Calculated properties

crystal  space group  system  method  remark  result
amorphous InGaO_x (In/Ga = 1/5)  -  Ga atom (bonded to 4 O; 2.55 Å from the defect) at interstitial H (charge +1; as a hydroxyl; nearest metals Ga at 2.3 Å, Ga at 2.4 Å, Ga at 2.5 Å, In at 3.1 Å and In at 3.2 Å)  r2SCAN  such values missed their lab check; a learned potential made the glass  ⁷¹Ga quadrupolar coupling constant C_Q -13.7 MHz; quadrupole asymmetry parameter η 0.80
gas-phase reaction Mn(guan)2 → Mn(guan) + guan  -  guan: N,N'-diisopropyl-2-dimethylamidoguanidinato  a collision-limit estimate on ωB97M(2)//PBE0-D3(BJ)  not checked against measurements  upper limit of log10 k∞ (k∞ in s⁻¹) at 200 °C -21.0; upper limit of log10 k∞ (k∞ in s⁻¹) at 300 °C -13.5; upper limit of log10 k∞ (k∞ in s⁻¹) at 400 °C -8.2
a-InGaZnO4 with a surface OH coverage of 6.9 per nm²  -  reaction [C6H6N]* + Hf(NMe2)4 → NMe2* + [C6H6N]Hf(NMe2)3 (Hf(NMe2)4 = tetrakis(dimethylamido)hafnium) at a full inhibitor layer of aniline (bound by aniline + OH* → C6H6N* + H2O; 4.3 per nm²), less one molecule per cell,, 1.16 nm² cell  HSE06-D3(BJ)//r²SCAN+rVV10  not checked against measurements; its electronic state is in doubt; may be too low, as electrons probably enter the slab's coarsely sampled conduction band; one patch of a glass that a learned potential made; the slab has a lower form  apparent activation energy relative to the separated reactants 2.08 eV; activation barrier from the adsorbed state 3.05 eV
F-terminated Si(100)-(2×1), one F per dimer atom  -  etch step (*Si)2(*SiF)Si• + F2(g) → (*Si)2(*SiF)SiF + F(g) (the dangling bond taking F from F2), 1.18 nm² cell  r²SCAN+rVV10  this method missed its lab check on barriers; no saddle was found; semilocal DFT tends to lower or remove radicals' barriers; the path was followed in a higher electronic state  energy barrier from the start of the reaction path 0.00 eV
surface reaction COH_ads → OH_ads + C_ads over W(110)  -  -  harmonic transition-state theory on RPBE//rev-vdW-DF2  -  log₁₀ of the forward rate constant kf (s⁻¹) at 200 °C 3.9; log₁₀ of the forward rate constant kf (s⁻¹) at 300 °C 5.4; log₁₀ of the forward rate constant kf (s⁻¹) at 400 °C 6.5; common logarithm of the rate constant of the back reaction in s⁻¹ per site, at 300 °C and unit coverages -1.8
amorphous InZnO_x (In/Zn = 1/2)  -  Zn atom (bonded to 4 O; 3.20 Å from the defect) at interstitial H (charge -1; as H on metal; nearest metals Zn at 1.6 Å, In at 1.9 Å, Zn at 2.7 Å, Zn at 2.8 Å and Zn at 2.8 Å)  LAK on r²SCAN geometries  such values missed their lab check; a learned potential made the glass; the structure isn't a minimum in HSE06; usually not the lowest form at this charge  zinc-67 quadrupolar coupling C_Q -20.0 MHz
isolated neutral In–Tl atom pair  -  lowest electronic state found, relative to the separate atoms  scalar-relativistic r²SCAN  not checked against measurements; lacks spin-orbit coupling, which matters here  energy relative to the separated atoms at R = 2 Å 3.629 eV; energy relative to the separated atoms at R = 2.2 Å 0.669 eV; energy relative to the separated atoms at R = 2.4 Å -0.594 eV; energy relative to the separated atoms at R = 2.6 Å -1.063 eV
α-quartz silicon(IV) oxide  -  P_O defect, net spin 1 μB at charge 0 and 0 μB at charge -1  DD-r²SCAN  -  (0/−) CTL above the VBM 6.75 eV; (0/−) CTL below the CBM 3.83 eV
CH2 adsorbed on Ru(0001) bearing a monolayer H overlayer in fcc hollows  -  coverage 0.99 per nm², intact  vdW-DF2  a bond of the surface opens  minimum C-H distance between adsorbate C and surface H 1.09 angstrom
TiN(111), with a full layer of O in the places of the next N, and H on one O in three  -  reaction O-H* + Ru(EtCp)(NC4H4) → O-Ru(NC4H4)* + EtCpH (Ru(EtCp)(NC4H4) = (ethylcyclopentadienyl)(pyrrolyl)ruthenium), 0.93 nm² cell  RPBE//r²SCAN+rVV10  not checked against measurements  final-state energy with products adsorbed, relative to reactants at infinite separation 2.56 eV; energy of the separated products relative to the separated reactants 1.65 eV; product desorption energy -0.91 eV
Al2 Ni1 Sc1  Cmcm  -  PBEsol + Boltzmann transport  the same calculation in r2SCAN missed its lab check  ρph along the a axis at 295 K 12.4 μΩ cm; ρb(295 K), phonon-limited 22.3 μΩ cm; electron-phonon resistivity at 295 K along [001] 26.5 μΩ cm; ρph,avg at 295 K (average over directions) 18.4 μΩ cm
surface reaction ZnF(ads) → Zn(ads) + F(ads) on Ir(111)  -  -  optB88-vdW//rev-vdW-DF2  the same calculation in rev-vdW-DF2 missed its lab check  Ea from the adsorbed reactant 0.79 eV